[RPBE//r²SCAN+rVV10] silicon (111) surface, initially bare with a (2×2) adatom and rest-atom structure, with 3.9 × 10¹⁴ F atoms/cm² adsorbed, removal of one surface atom as SiF2(g), surface area of 1.53 nm² per cell (remark: not checked against measurements; an upper bound): minimum removal energy over the sites sampled, any ligands coming from the surface = 3.12 eV
[HSE06] wurtzite AlN [P63mc], B on Al's site next to a vacancy of Al, charge -1, spin 1, about C1 symmetry, nucleus: Al with 4 N at 1.87 to 1.93 Å, 4.55 Å from the atom with the most spin: e²qQ/h of ²⁷Al = 6.07 MHz, asymmetry parameter η = 0.18, ∫(ρ↑ − ρ↓) dV over the atom's Voronoi cell = -0.003 electrons, spin-up minus spin-down s occupation in the atom's PAW sphere = -0.003 electrons, integrated p spin density inside the atomic PAW sphere = -0.006 electrons, d-orbital spin population in the atom's PAW sphere = 0.003 electrons
[HSE06 (partly with r²SCAN force constants) + T-matrix and Boltzmann transport] baddeleyite-type HfO2, nitrogen substitutional on oxygen, threefold O site, charge +4, 1 unpaired electron, N relaxed off the site like an interstitial beside a vacancy, no free-carrier scattering, 1×10²⁰ cm⁻³ (remark: the same calculation in r2SCAN missed its lab check on dopants that give free carriers; leaves out scattering by the defect's spin or reorientation; the host's anharmonic force constants fit less well than usual): mean phonon-defect scattering rate τ⁻¹ at 1.5 THz from the mass perturbation V_M alone = 0.00014 ns⁻¹, mean phonon-defect scattering rate τ⁻¹ at 2 THz from the mass perturbation V_M alone = 0.00043 ns⁻¹, mean phonon-defect scattering rate τ⁻¹ at 3 THz from the mass perturbation V_M alone = 0.0022 ns⁻¹, mean phonon-defect scattering rate τ⁻¹ at 4 THz from the mass perturbation V_M alone = 0.015 ns⁻¹, mean phonon-defect scattering rate τ⁻¹ at 6 THz from the mass perturbation V_M alone = 0.27 ns⁻¹, mean phonon-defect scattering rate τ⁻¹ at 8 THz from the mass perturbation V_M alone = 5.3 ns⁻¹
[r²SCAN with a full core hole] amorphous phase of In-Ga-Zn-O with 2:3:1 cation stoichiometry, O atom (neighbours Ga at 1.88 Å (which has 4 O), Ga at 1.93 Å (5 O), Zn at 2.17 Å (5 O), In at 2.29 Å (6 O)), non-defective cell, melt-quench realization 5, spectrum broadened by 1 eV, photon energies calibrated using the experimental ZnO peak (remark: not checked against measurements; a learned potential made the glass): O K-edge absorption intensity at the top of peak 1 of 3 (as a cross section) = 0.98 Mb, O K-edge XAS peak cross-section (peak 2 of 3) = 0.90 Mb, σ_peak (O K-edge XAS, peak 3 of 3) = 0.39 Mb
[harmonic transition-state theory on rev-vdW-DF2] the reaction Ru(MeCp)2* + O* → Ru(cyclo[C(CH2)CHCHCHCH])(MeCp)* + OH* on Ru(0001) (remark: this method missed its lab check on barriers; an adsorbate's ring lies on the surface, and has nearly left its metal): log10 of the backward rate constant in site⁻¹ s⁻¹ at 300 °C and unit coverages = -9.6
[r²SCAN+rVV10//rev-vdW-DF2] elementary step W(CH3)6* → W(CH2)(CH3)5* + H* on the Si termination of tetragonal WSi2(112) at 6.4 nm⁻² Cl precoverage, in-plane cell area 1.24 nm² (remark: the same calculation in rev-vdW-DF2 missed its lab check on clean surfaces' barriers; the surface itself rearranges; an adsorbed state may be short-lived; only a state on top of the layer, and a chemisorbed one may have been missed; the layer has a lower arrangement that the search missed; the layer rearranges into a higher form than its reference, and a lower one may exist; may include a further rebuilding of the surface; only an estimate, as no saddle converged): barrier height from the adsorbed reactant to the transition state = 1.12 eV
[LAK ΔSCF on r²SCAN geometries] W(110)–amorphous HfO2–W(110) junction with O added at an areal density of 6.2 nm⁻², Hf atom (bonded to 7 O at 2.04 to 2.50 Å; bonded to the added O; 3.2 Å into the amorphous HfO2 from the electrode's outer plane) at interstitial O (1.4 Å outside the electrode's outer plane) in a stack (remark: atoms' shifts narrowly missed their lab check; one small model of the interface; the stack has a lower, rebuilt form; a final state screened by an electron from the metal, up to 1 eV under the poorly screened one; the oxide's binding energies are probably too high): Hf 4f BE shift vs. HfF4(g) (solid from E_F, gas from E_vac) = -7.82 eV
[PBEsol] hexagonal Al3Ir [P63/mmc, #194], Na3As structure, under uniaxial tensile stress along [0001] (remark: not checked against measurements): engineering tensile strain at peak stress = 15 %
[HSE06] N on O's site near the interface of amorphous SiO2 on amorphous InGaZnO4, 0.3 Å into the amorphous SiO2 from interface 1, at a site bonded to 1 In + 1 Si + 1 Zn (remark: one site in one model; a metastable level; includes a wider rearrangement of the stack; not converged with the cell's size; this method missed its lab check; includes rebonding): ε_vert(+1→+2) − E_VBM(a-InGaZnO4) = -0.12 eV, relaxation energy after the vertical transition from charge +1 to +2 = 1.45 eV, configuration-coordinate difference ΔQ between the +2 and +1 charge states = 19.7 amu^½ Å
[r²SCAN] In-Zn-O in the amorphous phase (In:Zn at. ratio 1:5), Zn atom (neighbours O at 1.98, 1.99 and 2.01 Å; H at 1.66 Å; nearest metal Zn at 2.69 Å; 1.66 Å from the defect) at an O vacancy holding two H (charge +2; as one H on metal and a hydroxyl; the missing O was bonded to 4 Zn; nearest metals Zn at 1.9 Å, Zn at 2.0 Å, Zn at 2.2 Å, Zn at 2.4 Å and Zn at 2.7 Å) (remark: such values missed their lab check; a learned potential made the glass): ⁶⁷Zn quadrupole coupling constant (C_Q) = 11.1 MHz, electric field gradient asymmetry parameter = 0.53
[r²SCAN] 4H-SiC [P63mc], C on Si's site next to F on C's site, 4H polytype, charge -3, on the Si site with 4 C at 1.89 to 1.90 Å, atom: F with 1 C at 1.42 Å, part of the defect: ground-state Bader charge of F = -0.67 e
[r²SCAN on r²SCAN+rVV10 geometries] α-cristobalite SiO2(101) containing 4.9 Si–H bonds per nm², reacted O2 (turned into HO2 (with H from the slab, on Si)), coverage 0.61 × 10¹⁴ cm⁻² (remark: other products may be lower): vacuum-level shift upon adsorption (vs. the adsorbate-free surface) = 0.16 eV
[HISS + transition-state theory with a kT/h prefactor] regular Ge-O bond near the GeO2/Ge(001) interface, 1.4 Å into the amorphous GeO2 from interface 1, total charge 0, reaction: among the atoms of Ge-O + H2O, a step that breaks Ge-O and O-H and forms Ge-O and O-H (remark: one path at one site in one model; a more direct path may be much lower; more than one step, with one saddle converged; not checked against measurements): base-10 logarithm of the zero-point-corrected forward rate in s⁻¹ at 125 °C = 5.9, base-10 logarithm of the zero-point-corrected forward rate in s⁻¹ at 400 °C = 9.0, base-10 logarithm of the reverse rate constant (s⁻¹) including zero-point energy at 125 °C = 9.2, base-10 logarithm of the reverse rate constant (s⁻¹) including zero-point energy at 400 °C = 10.9
[r²SCAN with semicore states] amorphous phase of In-Ga-Zn-O with 10:1:1 cation stoichiometry, O atom (bonded to 4 In at 2.11 to 2.27 Å) (the lower in coupling of 2 such), quenched, defect-free, sample ID 5 (remark: such values missed their lab check; a learned potential made the glass): nuclear quadrupole coupling constant C_Q of ¹⁷O = 1.53 MHz
[LAK on r²SCAN geometries] 7.6×10²⁰ cm⁻³ Tl-doped SiC (polytype 3C, F-43m, C-site dopant fraction 1.56%), periodic dopants in charge state q = 0, undoped lattice parameters from r2SCAN, w/o SOC (remark: not checked against measurements; one dopant per cell can't show mixed charge states): ratio of free-carrier concentration in the host bands to dopant concentration = 0.00
[HSE06-D3(BJ)//r²SCAN+rVV10] β-Si3N4(0001) with NH2 at 6.0 × 10¹⁴ cm⁻² and NH at 6.0 × 10¹⁴ cm⁻², reaction N-SiH2(NHtBu)* + N → N-SiH(NHtBu)* + NH (hydrogen abstraction by a radical; following N-H* + SiH2(NHtBu)2 → N-SiH2(NHtBu)* + tBuNH2; the grafted Si is bonded to one NH of the surface), in-plane supercell area of 1.50 nm²: lowest unoccupied energy level of the product slab with respect to vacuum, without any gaseous by-product = -1.65 eV
[r²SCAN-D4/SMD//B3LYP-D4] Ti-O bond scission in TiF3-OSi(OH)3 (Ti silicate cluster model) by aqueous HF in the presence of H3O⁺, 3 additional explicit water molecules, 1 M preassociated etchant, incoming ligand binds to the metal first (remark: this method missed its lab check; the change with temperature is unreliable; the metal has fewer neighbors than in many solids, so may react far more easily than its film; the metal may hold too few waters; ωB97M-V's barriers on metals are below measured ones; forms with a further bridge, which can be much lower, were left out): log10(k_Eyring/s⁻¹) per bond at 80 °C with 1 mol/L pre-associated etchant = 8.1
[LDA] SrZrO3 (perovskite, 8 f.u.) with Y-for-Sr substitution (×2) and Sr vacancy (×1), cell relaxed to zero stress, most favorable configuration found, in space group Pm, pseudocubic coordinate system with a ≤ b ≤ c (remark: not checked against measurements; includes local shifts around the defects): avg. Zr polar shift ∥ a = 0.040 Å, average polar shift of Zr in the b direction = 0.000 Å, average polar shift of Zr in the c direction = 0.042 Å, ionic polarisation using formal charges = 13.6 μC cm⁻²
[ωB97M-V/C-PCM//B3LYP-D4] F⁻-mediated splitting of SiF3-NHCH3 (SiCN model cluster) at its Si–N bond under aqueous conditions, 1 M etchant, 3 more waters treated explicitly, associative channel (remark: this method missed its lab check): reactant-complex free energy at 25 °C, referenced to the free reactants = 30.8 kJ/mol, free energy of intermediate 1 (adduct) at 25 °C with respect to the separated reactants = -30.9 kJ/mol, second-intermediate free energy referenced to the free reactants (adduct, 25 °C) = 5.6 kJ/mol, G_rel of the 3rd intermediate (adduct, T = 25 °C, zero at isolated reactants) = -80.9 kJ/mol, Gibbs free energy change at 25 °C on going from the separated reactants to transition state 4 (breaking of the Si-N bond) = -40.6 kJ/mol, free energy of the product complex with respect to the isolated reactants at 25 °C = -78.9 kJ/mol
[r²SCAN] cubic WN [Pm-3m, #221], added Ag atom, kick-out configuration on an W site: QTAIM atomic charge q(Ag) = 0.39 e, Ag magnetic moment = 0 μB, relaxation volume = 12.1 Å³, d_min(Ag-N) = 2.15 Å
[r²SCAN+rVV10] amorphous Si2N2O surface bearing 1.7 NH2 groups, 3.4 OH groups and 3.4 NH groups per square nanometer, etch step (*O)2Si(OH)2 + H2O(g) → (*O)Si(OH)3 + *OH (H2O breaking the Si-O back bond, with a neighbouring group of the surface as the proton's relay; once the site has reacted with 1 H2O), four-coordinate Si site, Si-O = 1.60/1.63/1.63/1.63 Å in the initial state, 1.63 Å bond dissociates, 1.18 nm² periodic cell (remark: not checked against measurements; one patch of a glass that a learned potential made; one site of one small amorphous model; the surface is metastable, as it has a lower form): E_ads = E(surface + reactant) − E(surface) − E(reactant) = -0.80 eV, ΔE_r for the best of the sites examined (separated reactants to product) = -1.04 eV
[a mean-field microkinetic model on rev-vdW-DF2 (worse than guessing on published processes)] thermal ALD of Ni on Ni(111) from Ni(Me-amd)2, then O2, then NH3, doses: 10 Pa for 2 s then 100 Pa for 10 s then 100 Pa for 10 s, with 5 s purges, Me-amd: N,N'-dimethylacetamidinate (remark: this model missed its lab check; may miss an oxide, with no Hubbard U; the model has no sink for the precursor's carbon, so any that stays limits growth; saturation is unsure, as dense layers rebuild the surface; self-limited growth): net Ni GPC at 200 °C = 2.2 atoms/nm², net Ni GPC at 300 °C = 2.4 atoms/nm², net Ni GPC at 400 °C = 3.7 atoms/nm²
[r²SCAN] orthorhombic Ni2Si [Pnma, #62], diffusion of interstitial phosphorus, P on the Si site with that atom kicked out in the ground state, at the highest saddle point for 3D diffusion, where P has 5 Ni and 2 Si neighbors: lower vibrational energy ħω of P perpendicular to the migration path (host atoms fixed) = 53 meV, upper local-mode energy ħω_⊥ of phosphorus transverse to the path (frozen host) = 61 meV
[RPBE on r²SCAN+rVV10 geometries] a shorted capacitor of tetragonal (P4mm) PbTiO3 (001) between Au(001) electrodes, 16 cation planes thick, ending in TiO2 below and PbO above, fcc Au strained to fit the film, abrupt single-domain model, polarized toward the top interface, reached by spontaneous reversal from the opposite polarity (remark: not checked against measurements; the electrode is strained by up to 5.7%): out-of-plane electric field E_z inside the film (negative if antiparallel to P) = -2.2 MV/cm